We ran r2SCAN+rVV10 on rhombohedral KCoC4O4 in No. 146 and found that its net magnetic moment μ is 0.0 Bohr magnetons per atom.
We ran GGA-PBE on trigonal LiZrCuP2 in No. 156 and found that its ρ is 4.67 g/cm³, its signed distance to the hull of all other phases (positive above) is 10 meV per atom, its cohesive energy is 4.50 eV atom⁻¹ and its electronic density of states at the Fermi level N(E_F) is 0.11 per eV per atom.